rhombohedral K$_3$B$_6$O$_{10}$Br in R3m, rubidium on the potassium site, substitution level 1/6; DFT-HSE06; lattice constant a 10.13 Å; c-axis lattice parameter 9.009 Å; average distance from the dopant site to its 6 nearest neighbors 2.911 Å; relative change in volume per atom 1.054 %
tetragonal ordered MgS$_{0.5}$Se$_{0.5}$ in I-42d; DFT-r2SCAN; lattice constant a 5.807 Å; c-axis lattice parameter 11.59 Å
rhombohedral Rh$_2$Cu$_2$Zn$_3$ in R-3m; DFT-r2SCAN; lattice constant a 4.149 Å; c-axis lattice parameter 18.15 Å
tetragonal silver aluminum telluride (AgAlTe$_2$) in I-42d, molybdenum on the aluminum site, substitution level 1/8; DFT-HSE06; lattice constant a 6.379 Å; c-axis lattice parameter 12.15 Å; average distance from the dopant site to its 4 nearest neighbors 2.641 Å; relative change in volume per atom 0.210 %